Simulation summary

We ran r2SCAN meta-GGA on N_O + H near the interface of amorphous Al2O3 on amorphous InGaZn4O7 (depth in a-InGaZn4O7 = 2.2 Å, relative to interface 1) (remark: one site in one model; not checked against measurements) and found that its binding energy (positive if bound) relative to interstitial H 6.9 Å into the amorphous InGaZn4O7 (Fermi level at mid-gap of amorphous InGaZn4O7) is 0.22 eV and its binding energy (positive if bound) relative to interstitial H 6.9 Å into the amorphous InGaZn4O7 (Fermi level at the CBM of amorphous InGaZn4O7) is 0.58 eV.

When Al on Zr's site next to Ta on Hf's site in HfZrO4 (Pc) (polar orthorhombic phase, Hf and Zr in alternate (001) planes, charge -1, spin 1/2, about C1 symmetry, nucleus: Hf with 7 O at 2.09 to 2.32 Å, 3.42 Å from the atom with the most spin) is calculated with DD-PBE0 on HSE06 geometries, the net spin on the atom (in its Voronoi cell) is 0.009 electrons.

When a C atom (in C12H14O3Y; bonded to 3 C and Y; C-C 1.41 to 1.50 Å, C-Y 2.69 Å) of the adsorbed product of the step O-Y(MeCp)2* + O3 → O-Y(MeCp)(MeCpO3)* (earlier: Y(MeCp)3 binds at O-H and loses MeCp as MeCpH) on α-cristobalite SiO2(101) surface with 4.9 single silanol groups per nm² (adsorbate coverage of 0.61 per nm²) is calculated with r²SCAN ΔSCF on r²SCAN+rVV10 geometries (remark: not checked against measurements; the product may have lower forms), the core-level C 1s binding-energy shift (relative to C bonded to 3 C and Y in gaseous Y(MeCp)3) is -0.19 eV, the initial-state part of the C 1s shift (relative to C bonded to 3 C and Y in gaseous Y(MeCp)3) is 0.25 eV and the final-state (screening) part of the C 1s shift (relative to C bonded to 3 C and Y in gaseous Y(MeCp)3) is -0.44 eV.

We ran DD-PBE0 on HSE06 geometries on Hf on Zr's site next to Ta on Zr's site in monoclinic ZrO2 (P21/c) (charge 0, spin 1/2, about C1 symmetry, nucleus: O with 1 Ta at 2.04 Å and 2 Zr at 2.05 to 2.18 Å, 2.04 Å from the atom with the most spin) and found that its isotropic ¹⁷O hyperfine coupling a is 3.13 MHz, its axial ¹⁷O hyperfine coupling b (A∥ = a + 2b) is -2.38 MHz, its quadrupole coupling eQVzz/h of ¹⁷O is -1.34 MHz and its net spin on the atom (in its Voronoi cell) is 0.028 electrons.

When the (v_O + H_i) complex in cubic scandium sesquioxide (charge -1, atom: Sc with 1 H at 2.01 Å and 5 O at 2.08 to 2.23 Å, 2.0 Å from the defect) is calculated with r2SCAN meta-GGA (remark: leaves out electrons in basins with no nucleus), the Bader charge of Sc (ground state) is 1.87 e and the change in the Bader charge of Sc (from the perfect crystal) is -0.20 e.

We ran r2SCAN meta-GGA on the (Ca_Hf + F_i) complex in monoclinic hafnium(IV) oxide (net spin moment: 0 μB for charge -1, 1 μB for charge -2) (remark: the same atoms are lower as another defect; a lower electronic state was found; it has rearranged away from the named sites; one charge is never the lowest (negative U); such values missed their lab check) and found that its relaxation energy (charge -1, from the geometry of charge -2) is 1.98 eV, its Huang Rhys factor (charge -1, from the geometry of charge -2) is 38, its effective phonon energy (charge -1, along the -1/-2 configuration coordinate) is 49 meV and its effective phonon energy (charge -2, along the -1/-2 configuration coordinate) is 33 meV.

We ran rev-vdW-DF2 on SiH3SiH2 adsorbed on Cl-precovered (8.9 nm⁻²) Si-terminated Mo3Si(110) (periodic surface cell of 1.35 square nanometres) (remark: the layer rearranges into a higher form than its reference, and a lower one may exist) and found that its net Bader charge on the adsorbate is 0.23 e, its work function change on adsorption is -0.29 eV and its highest harmonic wavenumber of the adsorbate is 2186 cm-1.

When interstitial O near the interface of amorphous Al2O3 on amorphous SiO2 (0.9 Å into the amorphous Al2O3 from interface 2, bonded to 4 Al at charge +2, bonded to 4 Al at charge -2) is calculated with HSE06 hybrid DFT (remark: one site in one model; the defect moves or rebonds away from this site; not converged with the cell's size; a charge may be bound only by the small cell; this method missed its lab check), the effective correlation energy U (charge 0) is 1.48 eV.

We ran rev-vdW-DF2 on (CH3)2NNH2 adsorbed on the Rh(111) surface with 1.9 preadsorbed Cp ligands per nm² (periodic surface cell of 1.57 square nanometres) (remark: this method missed its lab check on clean surfaces; the clean surface's cell may differ in width) and found that its change in adsorption energy from the clean surface (positive if weaker) is 0.45 eV.

When the etch step XeF2(g) → F (on 1 Mo) + XeF (near the surface, with no covalent bond to it) (XeF2 breaking its Xe-F bond) on clean (001)-oriented β-Mo2N slab (in-plane supercell area: 1.44 nm2) is calculated with r²SCAN+rVV10 (remark: r2SCAN+rVV10's magnetism here may be an artefact; the surface is metastable, as it has a lower form), the zero-point correction to the reaction energy (from the separated reactants to the product) is 0.00 eV.

We ran r²SCAN+rVV10 on the reaction Ga(C2H5)3(g) + NH2* → NH(Ga(C2H5)2)* + C2H6(g) (exchange with a surface group; the two bonds swap partners) at a surface In atom on H-terminated InN(0001) apart from the reaction site (0.75 ML H coverage, H on an adjacent In, 1.30 nm² surface cell) (remark: the saddle covers only a later part of the step; the surface rearranged as it relaxed) and found that its Bader charge of the reacting N atom at the transition state is -1.36 e, its Bader charge of the reacting H atom at the transition state is 0.34 e, its Bader charge of the reacting Ga atom at the transition state is 1.37 e and its Bader charge of the reacting C atom at the transition state is -0.38 e.

We ran rev-vdW-DF2 on solid Y(hfac)3(C4H6N2)2 (C4H6N2 has SMILES Cn1ccnc1) (molecular crystal, space group C2/c, 2 formula units per primitive cell, hypothetical packing copied from the Dy analogue, an ordered model of a disordered crystal) and found that its density is 1.791 g/cm³, its lattice constant along the unique axis is 10.628 Å and its lowest optical phonon wavenumber at Γ is 14 cm-1.

When the gas-phase reaction PtF6 + CH3SH → Pt(CH3S)F5 + HF is calculated with PW6B95-D3(BJ)//ωB97X-D3(BJ) (remark: the same calculation in ωB97M-V missed its lab check on activation energies; one step's saddle wasn't found in DFT; strong spin-orbit coupling is left out), the transition-state enthalpy at 298 K (relative to the separated reactants, triplet path, step 2 of 2) is -190.8 kJ/mol.

When gaseous [TaF5]2 (name: tantalum pentafluoride dimer) is calculated with G0W0@ωB97X-D3(BJ)//ωB97X-D3(BJ) (remark: not checked against measurements), the binding energy of occupied level 1 (counted from the highest, with levels of like energy grouped) is 15.6 eV, the binding energy of occupied level 2 (counted from the highest, with levels of like energy grouped) is 15.9 eV, the binding energy of occupied level 3 (counted from the highest, with levels of like energy grouped) is 16.3 eV, the binding energy of occupied level 4 (counted from the highest, with levels of like energy grouped) is 16.7 eV, the binding energy of occupied level 5 (counted from the highest, with levels of like energy grouped) is 17.0 eV and the binding energy of occupied level 6 (counted from the highest, with levels of like energy grouped) is 17.5 eV.

When the reaction OH(surface) + 1/2 Br2(g) → Br(surface) + 1/2 O2(g) + 1/2 H2(g) on GaN(0001), with OH on three in four of the top Ga atoms and H2O on the rest, after replacing 8.6 OH per nm² by Br (1.05 nm² cell) is calculated with HSE06//r²SCAN+rVV10 (remark: not checked against measurements; a rebuilt layer, which a real surface needn't reach; the polar slab has an unscreened field; the starting surface has a lower form), the mean reaction energy (from zero up to this coverage) is 1.74 eV.

When a C atom (in C9H17N2Zr; bonded to 3 H and N; one of 4 alike) of the adsorbed product of the step ZrCp(NMe2)3 → Zr(C5H5)(NMe2)2* + NMe2* on p(2×2) asymmetric-dimer reconstruction of clean Ge(100) (adsorbate coverage of 0.78 per nm²) is calculated with PBEsol ΔSCF on r²SCAN+rVV10 geometries (remark: its lab check passed, but had no case like this; the product may have lower forms), the core-level C 1s binding energy (from the vacuum level of the adsorbate-free surface, calibrated to one measured line) is 290.49 eV.

When [Au(NO3)2]- (solvent: water) (linear, singlet, ligand bound by 2 O; ligand, in any protonation state: nitrate) is calculated with B3LYP-D4/C-PCM with no outer waters, the bond length from Au to the ligand's O is 2.053 Å.

When a pristine Si-O bond near the interface of a monoclinic HfO2(001) layer on amorphous SiO2 (0.6 Å into the amorphous SiO2 from interface 1, total charge 0, reaction: Si-O + a free H atom → Si• + H-O) is calculated with r2SCAN meta-GGA (remark: one path at one site in one model; the bonds that change differ from those named; not checked against measurements), the forward barrier is 0.47 eV, the reverse barrier is 0.46 eV and the reaction energy (final less initial state) is 0.02 eV.

We ran HSE06 hybrid DFT on the (N_O + Ti_In) complex in bixbyite diindium trioxide (Ia-3) (charge +1, spin 1/2, on the In site with 6 O at a mean 2.19 Å, about C1 symmetry, nucleus: Ti with 5 O at 1.90 to 2.19 Å and 1 N at 2.02 Å, part of the defect, 2.02 Å from the atom with the most spin) (remark: transition-metal guests' couplings missed their lab check; this charge is never the stable one) and found that its principal ⁴⁷Ti hyperfine value (smallest in size) is 5.01 MHz, its principal ⁴⁷Ti hyperfine value (middle in size) is 5.16 MHz, its principal ⁴⁷Ti hyperfine value (largest in size) is 5.47 MHz and its core-polarization part of the isotropic ⁴⁷Ti hyperfine coupling is -1.82 MHz.

We ran DD-r²SCAN on Mg on Al's site next to interstitial Cu in alpha-Al2O3 (R-3c) (in its lowest form at each charge) (remark: not checked against measurements) and found that its lowest principal value of the elastic dipole (positive if it expands the crystal) (charge 0) is 18.8 eV, its middle principal value of the elastic dipole (positive if it expands the crystal) (charge 0) is 18.8 eV and its highest principal value of the elastic dipole (positive if it expands the crystal) (charge 0) is 29.0 eV.

When the reaction Si2H6* → 2 SiH3* on Ni/Si-terminated NiSi(111) precovered with 8.6 CO per nm² (1.16 nm² cell) is calculated with optB88-vdW//rev-vdW-DF2 (remark: not checked against measurements; the surface itself rearranges; the layer rearranges into a higher form than its reference, and a lower one may exist), the reaction energy (each species adsorbed separately) is -0.51 eV.

When an In atom (bonded to 5 O; 3.75 Å from the defect) at an O vacancy (charge 0; the missing O was bonded to 1 Ga and 3 Zn; nearest metals Ga at 1.6 Å, Zn at 1.7 Å, Zn at 1.8 Å, Zn at 2.7 Å and Zn at 3.0 Å) in a-In–Ga–Zn–O with cation ratio In:Ga:Zn = 1:3:6 is calculated with HSE06 on r²SCAN geometries (remark: such values missed their lab check, which had only other elements; a learned potential made the glass), the quadrupole coupling C_Q of ¹¹⁵In is 265 MHz.

When a C atom (in C6H6N; bonded to H and 2 C, and to W of the surface; C-C 1.43 to 1.46 Å, C-surface W 2.49 Å) of the adsorbed product of the step aniline → NHPh* + H* (aniline dissociates at a bond to H) on bare W(110) slab (adsorbate coverage of 0.88 per nm²) is calculated with r²SCAN ΔSCF on r²SCAN+rVV10 geometries (remark: not checked against measurements; the product may have lower forms), the core-level C 1s binding-energy shift (relative to C bonded to H and 2 C in gaseous aniline, C-C 1.39 to 1.40 Å, after adding the adsorbate-free surface's work function) is -0.45 eV, the initial-state part of the C 1s shift (relative to C bonded to H and 2 C in gaseous aniline, C-C 1.39 to 1.40 Å, after adding the adsorbate-free surface's work function) is 2.39 eV and the final-state (screening) part of the C 1s shift (relative to C bonded to H and 2 C in gaseous aniline, C-C 1.39 to 1.40 Å, after adding the adsorbate-free surface's work function) is -2.84 eV.

When tantalum interstitial in amorphous Ru70Ta30 (relaxed from the largest voids, site-averaged) is calculated with r2SCAN meta-GGA (remark: not checked against measurements; a learned potential made the glass), the solution energy (against bulk Ta) is -0.34 eV.